Calculated properties

* LaRh2B2N (I4/mmm), (100) slab, slab thickness = 7.7 Å: MS0 (remark: doubtful: it includes the strain energy of another functional's geometry) surface energy 2.0 J m⁻²
* strontium polonide (Fm-3m), (001) slab, slab thickness = 6.8 Å: PBEsol surface energy 0.3 J m⁻²
* CaCo4In6 (I-42m), (001) slab, slab thickness = 14.3 Å: HISS (remark: doubtful: it includes the strain energy of another functional's geometry) surface energy 1.0 J m⁻²
* Ta5W6Mo (Immm), (001) surface, 6.8 Å film: PBEsol surface energy 3.3 J m⁻²
* L12 VRh3, (111) slab, slab thickness = 6.5 Å: r²SCAN surface energy 2.5 J m⁻²
* ScNbCo2 (P4/mmm), (110) slab, slab thickness = 4.3 Å: PET-OMat-S (machine-learned potential) surface energy 1.4 J m⁻²
* AgCuTl2Cl6 (I4/mmm), (100) slab, slab thickness = 10.3 Å: PBEsol surface energy 0.2 J m⁻²
* AlBiO4 (Cmmm), (100) slab, slab thickness = 9.7 Å: HISS+SOC (remark: doubtful: it includes the strain energy of another functional's geometry) surface energy 2.3 J m⁻²
* Mn2Ge (P63/mmc), (10-10) surface, 10.7 Å film: HISS (remark: doubtful: it includes the strain energy of another functional's geometry) surface energy 0.4 J m⁻²
* SrPd2Bi (Pna21), (010) surface, 9.7 Å film: MS1 (remark: doubtful: it includes the strain energy of another functional's geometry) surface energy 0.8 J m⁻²
* Li4OBr2 (I4/mmm), (100) slab, slab thickness = 7.8 Å: PBEsol surface energy 0.4 J m⁻²
* LaAgOSe (P4/nmm), (100) surface, 10.2 Å film: PBEsol surface energy 0.9 J m⁻²
* Ca4BiTe2I (I4/mmm), (100) slab, slab thickness = 12.7 Å: LDA (remark: doubtful: it includes the strain energy of another functional's geometry) surface energy 0.4 J m⁻²
* ZrTa2C3 (C2/c), (010) slab, slab thickness = 9.6 Å: r2SCAN+rVV10+SOC (remark: doubtful: it includes the strain energy of another functional's geometry) surface energy 3.6 J m⁻²
* rammelsbergite (NiAs2) (Pnnm), (100) surface, 11.8 Å film: r²SCAN surface energy 1.3 J m⁻²
* YbHg2 (P6/mmm), (11-20) slab, slab thickness = 9.7 Å: HSE06 (remark: doubtful: it includes the strain energy of another functional's geometry) surface energy 0.8 J m⁻²
* Ba4PbAt4 (C2/m), (001) slab, slab thickness = 10.6 Å: r²SCAN surface energy 0.1 J m⁻²
* Fe6Co5Ni (P-3m1), (10-10) slab, slab thickness = 3.4 Å: r²SCAN surface energy 2.8 J m⁻²
* ordered Mg0.2Zn0.8Se0.8Te0.2 (Cm), (010) slab, slab thickness = 4.1 Å: HSE06 surface energy 0.3 J m⁻²
* Ti4W (P21/m), (010) slab, slab thickness = 6.9 Å: EAM (force field) surface energy 1.6 J m⁻²
* C40 titanium disilicide (P6222), (0001) slab, slab thickness = 8.7 Å: r²SCAN surface energy 1.9 J m⁻²
* HfTiNbSn (P4mm), (110) surface, 7.4 Å film: r²SCAN surface energy 1.6 J m⁻²
* CoV (Pm-3m), (110) surface, 6.1 Å film: r²SCAN (remark: doubtful) surface energy 2.8 J m⁻²
* Ca2AlTaO6 (P21/c), (010) surface, 10.8 Å film: SevenNet-l3i5 (machine-learned potential) surface energy 1.3 J m⁻²
* AgCu3 (P4/mmm), (110) slab, slab thickness = 7.6 Å: LDA (remark: doubtful: it includes the strain energy of another functional's geometry) surface energy 1.9 J m⁻²
* LaZrPd2 (P4/mmm), (110) slab, slab thickness = 9.5 Å: PET-OMat-S (machine-learned potential) surface energy 0.8 J m⁻²
* plutonium dodecaboride (Fm-3m), (001) slab, slab thickness = 11.1 Å: r²SCAN (remark: doubtful: it includes the strain energy of another functional's geometry) surface energy 4.0 J m⁻²
* Ge3SeTe2 (P3m1), (11-20) slab, slab thickness = 4.1 Å: HSE06 (remark: doubtful: it includes the strain energy of another functional's geometry) surface energy 0.2 J m⁻²
* indium diiodide (Pnna), (001) slab, slab thickness = 16.6 Å: PBEsol surface energy 0.0 J m⁻²
* CaMgLa2 (P4/mmm), (110) surface, 8.5 Å film: HSE03+SOC (remark: doubtful: it includes the strain energy of another functional's geometry) surface energy 0.7 J m⁻²
* L12 Pt3Sn (Pm-3m), (311) slab, slab thickness = 4.8 Å: r²SCAN surface energy 1.5 J m⁻²
* NbAu (Cmme), (100) surface, 5.4 Å film: MS-PBEl (remark: doubtful: it includes the strain energy of another functional's geometry) surface energy 1.9 J m⁻²